Calculated properties

HfZrO4 [P-1], As on O's site, an ordered alloy, on the 2i site with 1 Hf + 2 Zr + 1 O neighbours at a mean 2.20 Å by DD-RSH-CAM → As–O nearest-neighbour bond length for charge +5 1.75 Å, arsenic displacement from the lattice site in the +5 charge state 1.98 Å, As–O nearest-neighbour bond length for charge +3 1.79 Å, arsenic displacement from the lattice site in the +3 charge state 1.41 Å, As–O nearest-neighbour bond length for charge +1 1.93 Å, arsenic displacement from the lattice site in the +1 charge state 1.43 Å
β-Si3N4(0001) (6.0 NH2/nm², 6.0 NH/nm²), C atom (in C4H14N3Zr; bonded to 3 H and N; one of 4 alike) of the adsorbed product of the step N-Zr(NMe2)3* + NH3 → N-Zr(NH2)(NMe2)2* + HNMe2 (earlier: Zr(NMe2)4 binds at N-H and loses NMe2 as HNMe2), surface concentration Γ = 0.67 nm⁻² by HSE06 ΔSCF on r²SCAN+rVV10 geometries (remark: its lab check passed, but had no case like this; the product may have lower forms) → E_B(C 1s) (adsorbate-free surface E_vac = 0, calibrated to one experimental line) 289.20 eV
a-InGaO (In:Ga = 1:1), O atom (bonded to 4 In; 2.93 Å from the defect) at an O vacancy (charge 0; the missing O was bonded to 3 In and 1 Ga; nearest metals Ga at 1.8 Å, In at 1.8 Å, In at 2.2 Å, In at 2.5 Å and Ga at 3.3 Å) by r2SCAN meta-GGA (remark: such values missed their lab check; a learned potential made the glass) → C_Q(¹⁷O) -3.02 MHz, asymmetry η_Q of the quadrupole coupling tensor 0.60
reaction Mo(C6H6)2* → Mo(cyclo[CCHCHCHCHCH])(C6H6)* + H* on Mo(110) precovered with 11.4 O per nm², A = 1.75 nm² by r²SCAN+rVV10//rev-vdW-DF2 (remark: this method puts whole depositions too far uphill; includes a transfer of charge that depends on the cell, and is probably overstated; the layer rearranges into a higher form than its reference, and a lower one may exist; the layer has a lower arrangement that the search missed) → energy change of the surface reaction, each species adsorbed on its own -1.64 eV